GGA-PBEsol gives Pd4AgCdP [P4/mmm] a net moment of 0.00 μB/atom.

r2SCAN+D4 gives ZnTiH2Se4 [P-1] a net moment of 0.00 μB/atom.

r2SCAN+rVV10 gives bismuth(III) oxybromide [#62] a net moment of 0.00 μB/atom.

HSE06 hybrid DFT gives disodium sulfate [#5] a net moment of 0.00 μB/atom.

r2SCAN+rVV10 gives Li6SiAs [#123] a net moment of 0.00 μB/atom.

HSE06 hybrid DFT predicts that In2Al2Sb2O7 [#164] has a net moment of 0.00 μB/atom.

optB86b-vdW gives KTlCl4 [I41/a] a net moment of 0.00 μB/atom.

r2SCAN+rVV10 predicts that YIrC [#131] has a net moment of 0.00 μB/atom.

r2SCAN+rVV10 gives KLiO [#64] a net moment of 0.00 μB/atom.

r2SCAN meta-GGA predicts that SrPt3As [#99] has a net moment of 0.00 μB/atom.

GGA-PBE predicts that IrGaSi [#216] has a net moment of 0.00 μB/atom.

r2SCAN meta-GGA predicts that Rb3Lu2(PO4)3 [#15] has a net moment of 0.00 μB/atom.

r2SCAN+rVV10 gives Au2Ga5Sb [#164] a net moment of 0.00 μB/atom.

r2SCAN meta-GGA gives Ti2SiC [P63/mmc] a net moment of 0.00 μB/atom.

r2SCAN+rVV10 predicts that La2Th3Sn3B [#193] (remark: the magnetic order is undecided) has a net moment of 0.08 μB/atom.

r2SCAN meta-GGA gives K2LiNbO4 [#12] a net moment of 0.00 μB/atom.